tantalum [No. 229], under a constant hydrostatic tension of 2 GPa, in shear on (112) along [-1-11], other stresses relaxed, stress and strain counted from the hydrostatic state | r2SCAN (remark: past the first instability in r2SCAN) | length of the most stretched Ta–Ta bond at 17.5% shear strain: 3.615 Å | length of the most stretched Ta–Ta bond at 19% shear strain: 3.641 Å | length of the most stretched Ta–Ta bond at 21% shear strain: 3.678 Å | length of the most stretched Ta–Ta bond at 24.5% shear strain: 3.744 Å